Calculated properties

Ga5Al2N5AsP (Cm) by r²SCAN -> V/N 13.6 A^3/atom
WMoSi2 (P4mm) by PET-OMat-S (machine-learned potential) -> V/N 14.2 A^3/atom